Calculated properties

formula; space group; case; experimental value; method; remark; result
La₄In₅Se₁₃; Pbam; -; -; SevenNet-0 (machine-learned potential); -; "Hill shear modulus 16.34 GPa; Young's modulus E in the Hill approximation 44.19 GPa; νH 0.352; longitudinal sound speed in the polycrystalline material 3.500 km s⁻¹; polycrystalline transverse sound velocity 1.671 km s⁻¹; ΘD (elastic) 184.7 K"
MgGa2Te4; C2; -; -; HSE12; -; median energy of optical excitations 5.274 eV
Rb₂SrSn₂Se₄; C2/m; same cell size and shape as Rb₂SrSn₂S₄; -; PBEsol; doubtful; harmonic average of the effective mass of holes over crystal directions 0.597 m_e
SrZrO3; Pnma; -; -; optB86b-vdW; -; calculated band gap Eg 3.79 eV
Cr2Se3; P-31c; +2% biaxial strain in the (0001) plane; unstrained Cr2Se3 (M (monoclinic, I2/m), C2/m): density 5.8 g/cm³; r²SCAN; -; "unit-cell parameter a 6.458 Å; unit-cell parameter c 11.60 Å; D_calc 5.407 g cm⁻³; mean nearest-neighbour distance 2.542 Å; shortest bond length from Cr to its first coordination sphere 2.537 Å; maximum first-shell Cr–neighbour separation r_max 2.576 Å"
CsPbBr₃; Cmcm; -; -; HSE06; -; calculated min. direct gap 3.748 eV
Eu4MgIn3; R-3m; -; -; r²SCAN; -; "DOS near EF (about ±0.2 eV) 1.485 states/eV per atom; electron spin polarization in an energy window around EF 62.23 %; Hill shear modulus 18.84 GPa; Young's modulus E in the Hill approximation 47.63 GPa; C11 71.37 GPa; C12 19.88 GPa"
In₆AlAs₂P₅; Cm; -; -; r²SCAN; -; calculated min. direct gap 1.017 eV
TaCo; P4/mmm; -; -; SevenNet-l3i5 (machine-learned potential); doubtful: it relaxed to a cell whose proportions differ from the given one's by over 8%; cell volume per atom 14.3 A^3/atom
MnNi5Cu6; Immm; at 6 GPa; -; PBEsol; -; "DOS near EF (about ±0.4 eV) 0.984 states/eV per atom; electron spin polarization in an energy window around EF -13.15 %; maximum atom-resolved spin moment 3.303 Bohr magnetons"
SrPbSn2O6; P42/mcm; -; -; PBEsol; -; E_f -1.92 eV per atom
CAuClSe; Cmcm; (010) biaxial strain, ε = -1.5%; -; HSE06+D3; -; "calculated min. direct gap 3.020 eV; harmonic average of the effective mass of holes over crystal directions 1.157 m_e"
ZrTaSn2S8; P2/m; -; -; rev-vdW-DF2; -; cell volume per atom 22.5 A^3/atom
ZrAu₃; Pmmn; (010) biaxial strain, ε = -3%; -; r²SCAN; -; cell volume per atom 18.0 A^3/atom
CoPd₂NiSi₄; Pm; -; -; r²SCAN; -; E_f -0.44 eV per atom
Li₂MgCdN₂; R3m; -; -; r²SCAN; -; harmonic average of the effective mass of holes over crystal directions 0.550 m_e